Calculated properties

Calculations on SbSeI (space group Pnma, No. 62) with Slack's formula on r2SCAN+D3's elastic constants yield a lattice thermal conductivity at 300 K by Slack's formula of 0.7 W/(m K).
With Slack's formula on r2SCAN's elastic constants, we obtain for BaH(OH) (space group P4/nmm, No. 129) a lattice thermal conductivity at 300 K by Slack's formula of 2.8 W/(m K).
With Slack's formula on r2SCAN+rVV10's elastic constants, we obtain for In2Ga4O9 (space group P-3c1, No. 165) a lattice thermal conductivity at 300 K by Slack's formula of 4.1 W/(m K).
Calculations on Na5GaGe2 (space group P2_1/m, No. 11) with Slack's formula on r2SCAN's elastic constants yield a lattice thermal conductivity at 300 K by Slack's formula of 1.14 W/(m K).
Calculations on CaGa2SnAs4 (space group I-42m, No. 121) with Slack's formula on r2SCAN+rVV10's elastic constants yield a lattice thermal conductivity at 300 K by Slack's formula of 0.6 W/(m K).
Calculations on normal spinel MgAl2O4 with Slack's formula on r2SCAN+rVV10's elastic constants yield a lattice thermal conductivity at 300 K by Slack's formula of 17.29 W/(m K). Experiment gives it a thermal conductivity of 15.1 W/(m K) (spinel, ceramic).
Calculations on Ag2O3 (space group Fdd2) with Slack's formula on r2SCAN's elastic constants yield a lattice thermal conductivity at 300 K by Slack's formula of 2.65 W/(m K).
Calculations on Sm2SiO4Se (space group Pbcm, No. 57) with Slack's formula on r2SCAN's elastic constants yield a lattice thermal conductivity at 300 K by Slack's formula of 4.3 W/(m K).
Calculations on Ag2CdGeTe2S2 (space group C2, No. 5) with Slack's formula on r2SCAN's elastic constants yield a lattice thermal conductivity at 300 K by Slack's formula of 0.8 W/(m K).
With Slack's formula on r2SCAN's elastic constants, we obtain for Li2Si2O5 (space group Ccc2) a lattice thermal conductivity at 300 K by Slack's formula of 8.8 W/(m K).
With Slack's formula on r2SCAN's elastic constants, we obtain for CaP (space group P-62m, No. 189) a lattice thermal conductivity at 300 K by Slack's formula of 8.8 W/(m K).
Calculations on antifluorite Mg2Ge (space group Fm-3m) with Slack's formula on r2SCAN's elastic constants yield a lattice thermal conductivity at 300 K by Slack's formula of 48.4 W/(m K). In the lab, it shows a thermal conductivity of 0.1 W/(cm K) (298 K, modulated Angström method).